With rev-vdW-DF2, we obtain for the band of the Al-N stretch of NH2 bonded to Al (mixed with the motion of the slab's own bonds; one mode per cell) at the reacting site after the step N-H* + Hf(NMe2)4 → N-Hf(NMe2)3* + HNMe2 on AlN(10$\bar{1}$0) surface with each top-layer Al capped by one NH$_{2}$ and each top-layer N by one H (cell area 0.9 nm²) (remark: not checked against measurements; the product may have lower forms) an out-of-plane IR intensity per cell of 13 km/mol.
With RPBE//r²SCAN+rVV10, we obtain for the reaction Ga* + 3 F* + 2 Hhfac(g) → Ga vacancy + GaF(hfac)2(g) + 2 HF(g) at a top Ga atom (originally bonded to 5 F) on glassy GaF$_{3}$ (1.39 nm² surface cell) (remark: r2SCAN+rVV10 missed its lab check on which materials etch; one site of one small amorphous model) a ΔE$_{overall}$ per atom removed of 1.30 eV.
Calculations on the dissociation step *CCO → *CO + *C on the (321) facet of Mo with harmonic transition-state theory on r²SCAN+rVV10//rev-vdW-DF2 (remark: the same calculation in rev-vdW-DF2 missed its lab check on barriers) yield a log₁₀ of the forward rate constant k$_{f}$ (s⁻¹) at 200 °C of 2.9, a log₁₀ of the forward rate constant k$_{f}$ (s⁻¹) at 300 °C of 4.7, a log₁₀ of the forward rate constant k$_{f}$ (s⁻¹) at 400 °C of 6.0 and a log10 of the backward rate constant in site⁻¹ s⁻¹ at 300 °C and unit coverages of 4.3.
With DFT-PBEsol, we obtain for the band of the skeletal bend at CH bonded to two C (mixed with the C-C stretch of CH bonded to two C; skeletal bend at C bonded to two C and Si; the highest in wavenumber of 3 such; one mode per cell) at the reacting site after the step O-H* + SiPh(OMe)3 → O-SiPh(OMe)2* + MeOH on amorphous SiO2 with 4.1 OH per nm² (1.5 nm² cell) (remark: not checked against measurements; one small patch, and a learned potential made the glass; the product may have lower forms; rough, from few k-points) an infrared band strength per cell, summed over the two in-plane axes of 24 km/mol.